Simulation summary

* alpha-quartz SiO2 [P3221], N on O's site next to P on Si's site, charge +1, spin 1/2, about C1 symmetry, nucleus: P with 3 O at 1.53 Å and 1 N at 1.62 Å, part of the defect, 1.62 Å from the atom with the most spin: r2SCAN on HSE06 geometries (remark: the isotropic part lacks core polarization) ³¹P isotropic hyperfine interaction a<sub>iso</sub> -93.1 MHz, ³¹P dipolar HFC A<sub>dip</sub> (A∥ = A<sub>iso</sub> + 2A_dip) 1.83 MHz